Sc6Zn2ON (Fm-3m, #225)
functional: DFT (r2SCAN)
imaginary dielectric function ε2 (interband only) at 0.5 eV: 7.1
imaginary dielectric function ε2 (interband only) at 0.75 eV: 16
imaginary dielectric function ε2 (interband only) at 1 eV: 16
imaginary dielectric function ε2 (interband only) at 1.25 eV: 16
imaginary dielectric function ε2 (interband only) at 1.5 eV: 15
imaginary dielectric function ε2 (interband only) at 2 eV: 20

Y2PdAl (Fm-3m)
functional: DFT (r2SCAN)
imaginary dielectric function ε2 (interband only) at 3 eV: 7.5
imaginary dielectric function ε2 (interband only) at 5 eV: 7.5

intermetallic La6AuZn5 (Immm, #71)
functional: DFT (r2SCAN)
imaginary dielectric function ε2 (interband only) at 3 eV: 7.7
imaginary dielectric function ε2 (interband only) at 5 eV: 7.3

Zr5TaN6 (zirconium tantalum nitride) (C2/m, #12)
functional: DFT (r2SCAN)
imaginary dielectric function ε2 (interband only) at 3 eV: 1.1
imaginary dielectric function ε2 (interband only) at 5 eV: 3.6

intermetallic CaLaPd4 (F-43m, #216)
functional: DFT (r2SCAN)
imaginary dielectric function ε2 (interband only) at 0.5 eV: 34
imaginary dielectric function ε2 (interband only) at 0.75 eV: 30
imaginary dielectric function ε2 (interband only) at 1 eV: 39
imaginary dielectric function ε2 (interband only) at 1.25 eV: 29
imaginary dielectric function ε2 (interband only) at 1.5 eV: 27
imaginary dielectric function ε2 (interband only) at 2 eV: 16

intermetallic V2NiRh (I4/mmm, #139)
functional: DFT (r2SCAN)
imaginary dielectric function ε2 (interband only) at 3 eV: 22
imaginary dielectric function ε2 (interband only) at 5 eV: 9.6

CuInTe2 (Pmn21)
functional: r2SCAN+rVV10
imaginary dielectric function ε2 (interband only) at 0.5 eV: 2.5
imaginary dielectric function ε2 (interband only) at 0.75 eV: 3.3
imaginary dielectric function ε2 (interband only) at 1 eV: 5.3
imaginary dielectric function ε2 (interband only) at 1.25 eV: 9.1
imaginary dielectric function ε2 (interband only) at 1.5 eV: 13
imaginary dielectric function ε2 (interband only) at 2 eV: 7.9

Sc2Hf3TiN6 (scandium hafnium titanium nitride) (C2/m, #12)
functional: DFT (r2SCAN)
imaginary dielectric function ε2 (interband only) at 0.5 eV: 83
imaginary dielectric function ε2 (interband only) at 0.75 eV: 56
imaginary dielectric function ε2 (interband only) at 1 eV: 19
imaginary dielectric function ε2 (interband only) at 1.25 eV: 8.6
imaginary dielectric function ε2 (interband only) at 1.5 eV: 4.8
imaginary dielectric function ε2 (interband only) at 2 eV: 2.2

Sr3Ag4Si2 (strontium silver silicide) (C2/m, #12)
functional: DFT (r2SCAN)
imaginary dielectric function ε2 (interband only) at 3 eV: 4.1
imaginary dielectric function ε2 (interband only) at 5 eV: 4.4

intermetallic Y3Ag4Sn4 (Immm, #71)
functional: DFT (r2SCAN)
imaginary dielectric function ε2 (interband only) at 3 eV: 19
imaginary dielectric function ε2 (interband only) at 5 eV: 6.8

NiPdPtIn (F-43m)
functional: DFT (r2SCAN)
imaginary dielectric function ε2 (interband only) at 0.5 eV: 80
imaginary dielectric function ε2 (interband only) at 0.75 eV: 60
imaginary dielectric function ε2 (interband only) at 1 eV: 49
imaginary dielectric function ε2 (interband only) at 1.25 eV: 29
imaginary dielectric function ε2 (interband only) at 1.5 eV: 19
imaginary dielectric function ε2 (interband only) at 2 eV: 15

MgPd2Ga5 (Immm)
functional: DFT (r2SCAN)
imaginary dielectric function ε2 (interband only) at 0.5 eV: 78
imaginary dielectric function ε2 (interband only) at 0.75 eV: 63
imaginary dielectric function ε2 (interband only) at 1 eV: 44
imaginary dielectric function ε2 (interband only) at 1.25 eV: 32
imaginary dielectric function ε2 (interband only) at 1.5 eV: 28
imaginary dielectric function ε2 (interband only) at 2 eV: 24

intermetallic Ni2PtCu (I4/mmm, #139)
functional: DFT (r2SCAN)
imaginary dielectric function ε2 (interband only) at 3 eV: 12
imaginary dielectric function ε2 (interband only) at 5 eV: 4.8

monoclinic Ce3Al
functional: DFT (r2SCAN)
imaginary dielectric function ε2 (interband only) at 3 eV: 16
imaginary dielectric function ε2 (interband only) at 5 eV: 6.0

intermetallic Hf2ZrRu (P4/mmm, #123)
functional: DFT (r2SCAN)
imaginary dielectric function ε2 (interband only) at 3 eV: 16
imaginary dielectric function ε2 (interband only) at 5 eV: 12

intermetallic LaRh2Bi3 (Pmc2_1, #26)
functional: DFT (r2SCAN)
imaginary dielectric function ε2 (interband only) at 0.5 eV: 72
imaginary dielectric function ε2 (interband only) at 0.75 eV: 48
imaginary dielectric function ε2 (interband only) at 1 eV: 44
imaginary dielectric function ε2 (interband only) at 1.25 eV: 30
imaginary dielectric function ε2 (interband only) at 1.5 eV: 25
imaginary dielectric function ε2 (interband only) at 2 eV: 19

Sc6Se2S3 (C2/m)
functional: DFT (r2SCAN)
imaginary dielectric function ε2 (interband only) at 3 eV: 3.3
imaginary dielectric function ε2 (interband only) at 5 eV: 5.1

intermetallic Zr5Sn4 (P6_3/mcm, #193)
functional: DFT (r2SCAN)
imaginary dielectric function ε2 (interband only) at 0.5 eV: 34
imaginary dielectric function ε2 (interband only) at 0.75 eV: 34
imaginary dielectric function ε2 (interband only) at 1 eV: 26
imaginary dielectric function ε2 (interband only) at 1.25 eV: 23
imaginary dielectric function ε2 (interband only) at 1.5 eV: 22
imaginary dielectric function ε2 (interband only) at 2 eV: 20

intermetallic YMgGaSn (Pmmm, #47)
functional: DFT (r2SCAN)
imaginary dielectric function ε2 (interband only) at 0.5 eV: 62
imaginary dielectric function ε2 (interband only) at 0.75 eV: 38
imaginary dielectric function ε2 (interband only) at 1 eV: 21
imaginary dielectric function ε2 (interband only) at 1.25 eV: 23
imaginary dielectric function ε2 (interband only) at 1.5 eV: 28
imaginary dielectric function ε2 (interband only) at 2 eV: 22

NdSb (Fm-3m)
functional: r2SCAN+rVV10
imaginary dielectric function ε2 (interband only) at 3 eV: 11
imaginary dielectric function ε2 (interband only) at 5 eV: 9.5

LaSn2S4 (Cmcm)
functional: r2SCAN+rVV10
imaginary dielectric function ε2 (interband only) at 0.5 eV: 6.1
imaginary dielectric function ε2 (interband only) at 0.75 eV: 6.6
imaginary dielectric function ε2 (interband only) at 1 eV: 3.8
imaginary dielectric function ε2 (interband only) at 1.25 eV: 1.9
imaginary dielectric function ε2 (interband only) at 1.5 eV: 1.4
imaginary dielectric function ε2 (interband only) at 2 eV: 4.0

AuSn2Se (R-3m)
functional: r2SCAN+rVV10
imaginary dielectric function ε2 (interband only) at 3 eV: 11
imaginary dielectric function ε2 (interband only) at 5 eV: 3.8

Rh2GeSb (P2_1/m, #11)
functional: DFT (r2SCAN)
imaginary dielectric function ε2 (interband only) at 3 eV: 14
imaginary dielectric function ε2 (interband only) at 5 eV: 13

Ti4PdN2 (titanium palladium nitride) (Cmcm, #63)
functional: DFT (r2SCAN)
imaginary dielectric function ε2 (interband only) at 3 eV: 12
imaginary dielectric function ε2 (interband only) at 5 eV: 9.1

intermetallic Zr5Ni2Ir (I4/mcm, #140)
functional: DFT (r2SCAN)
imaginary dielectric function ε2 (interband only) at 0.5 eV: 93
imaginary dielectric function ε2 (interband only) at 0.75 eV: 68
imaginary dielectric function ε2 (interband only) at 1 eV: 57
imaginary dielectric function ε2 (interband only) at 1.25 eV: 42
imaginary dielectric function ε2 (interband only) at 1.5 eV: 31
imaginary dielectric function ε2 (interband only) at 2 eV: 22

Sc2Co2Si2C (C2/m)
functional: DFT (r2SCAN)
imaginary dielectric function ε2 (interband only) at 3 eV: 13
imaginary dielectric function ε2 (interband only) at 5 eV: 9.0

Ca2RhAgC (calcium rhodium silver carbide) (P4/mmm, #123)
functional: DFT (r2SCAN)
imaginary dielectric function ε2 (interband only) at 0.5 eV: 13
imaginary dielectric function ε2 (interband only) at 0.75 eV: 19
imaginary dielectric function ε2 (interband only) at 1 eV: 23
imaginary dielectric function ε2 (interband only) at 1.25 eV: 19
imaginary dielectric function ε2 (interband only) at 1.5 eV: 12
imaginary dielectric function ε2 (interband only) at 2 eV: 11

intermetallic YCuGa (Pnma, #62)
functional: DFT (r2SCAN)
imaginary dielectric function ε2 (interband only) at 0.5 eV: 44
imaginary dielectric function ε2 (interband only) at 0.75 eV: 42
imaginary dielectric function ε2 (interband only) at 1 eV: 32
imaginary dielectric function ε2 (interband only) at 1.25 eV: 30
imaginary dielectric function ε2 (interband only) at 1.5 eV: 22
imaginary dielectric function ε2 (interband only) at 2 eV: 12

CuAl2Se4 (copper aluminum selenide) (I-42m, #121)
functional: DFT (r2SCAN)
imaginary dielectric function ε2 (interband only) at 3 eV: 0.36
imaginary dielectric function ε2 (interband only) at 5 eV: 7.8

intermetallic HfVAl6 (P4/mmm, #123)
functional: DFT (r2SCAN)
imaginary dielectric function ε2 (interband only) at 0.5 eV: 33
imaginary dielectric function ε2 (interband only) at 0.75 eV: 28
imaginary dielectric function ε2 (interband only) at 1 eV: 20
imaginary dielectric function ε2 (interband only) at 1.25 eV: 21
imaginary dielectric function ε2 (interband only) at 1.5 eV: 25
imaginary dielectric function ε2 (interband only) at 2 eV: 22

Ba2Pd4AuGe3 (barium palladium gold germanide) (P-4m2, #115)
functional: DFT (r2SCAN)
imaginary dielectric function ε2 (interband only) at 0.5 eV: 67
imaginary dielectric function ε2 (interband only) at 0.75 eV: 50
imaginary dielectric function ε2 (interband only) at 1 eV: 28
imaginary dielectric function ε2 (interband only) at 1.25 eV: 20
imaginary dielectric function ε2 (interband only) at 1.5 eV: 16
imaginary dielectric function ε2 (interband only) at 2 eV: 10

intermetallic Pt2Cu5Al (Pbam, #55)
functional: DFT (r2SCAN)
imaginary dielectric function ε2 (interband only) at 3 eV: 9.8
imaginary dielectric function ε2 (interband only) at 5 eV: 5.5